With DFT-PBE, we obtain for a neutral Pb vacancy (V$_{\mathrm{Pb}}$) (8-fold site) in antiferroelectric orthorhombic PbHfO$_{3}$ (relative to the pure elements, supercell of 40 atoms) (remark: doubtful: it includes the strain energy of another functional's geometry) a formation energy of 3.95 eV. Calculations on PtNi$_{3}$GeSi$_{3}$ (#6) with DFT-PBEsol yield a lattice constant a of 5.232 Å, a lattice constant b of 3.449 Å, a lattice constant c of 5.737 Å and a β of the conventional cell of 90.17 °. Calculations on NbW2Mo3 (C2/m) with DFT-r2SCAN yield a lattice constant a of 10.07 Å, a lattice constant b of 3.176 Å, a lattice constant c of 6.364 Å, a density of 12.89 g/cm³, a mean distance to the nearest neighbour of 2.734 Å and a β of the conventional cell of 108.7 °. With mBJ, we obtain for Bi substituting for Si in Ge3Si3N8 (R3) (1 in 6) a net spin moment of the cell of 1 μB and a largest spin moment on one atom of 0.257 μB.